Calculated properties

Zr3C (P6322) by DFT (r2SCAN) → calculated energy gap 0.0 eV
Fe4Cd3Ge (P4/mmm), on the lattice of Fe4Al3Ge by DFT-PBEsol → calculated energy gap 0.0 eV
WCo3Si5 (I-4m2), +1.6% biaxial strain in the (001) plane by MS-B86bl → calculated energy gap 0.0 eV
Mg₆TiO₈ (#225), under uniaxial strain of -1% in the [001] direction by LAK → calculated energy gap 4.4 eV
Sc₂CuAlO₅ (#156) by hybrid DFT (HSE06) → calculated energy gap 1.5 eV
CaIrO3-type aluminum(III) oxide (#63) by evGW0@r2SCAN → calculated energy gap 7.6 eV [experiment: Al2O3 (α, R-3c): band gap = 8.8 eV (300 K)]
Ga₃Al₃Sb₂PAs₃ (#8), under uniaxial strain of +3% in the [100] direction by hybrid DFT (HSE06) → calculated energy gap 1.5 eV
Sr3Ga3Si2SbO14 (P321) by r2SCAN0 → calculated energy gap 6.6 eV